DFT results

[r2SCAN+D3(BJ)] gallium monoselenide (C2/m, no. 12): average Ga-site bond length (4 nearest neighbors) = 2.468 Å
[PBEsol] SnGa₂CdSb₄ (Cm, no. 8): average Ga-site bond length (4 nearest neighbors) = 2.685 Å
[PBE] VGaCa₂O₆ (P2₁/c, no. 14): average Ga-site bond length (4 nearest neighbors) = 1.953 Å
[r2SCAN+D3(BJ)] Ga₆Se₅S (Cm, no. 8): average Ga-site bond length (4 nearest neighbors) = 2.434 Å